First-principles data

tetragonal Ca3UN4 (I4/mmm, #139); r2SCAN meta-GGA; calculated band gap 1.60 eV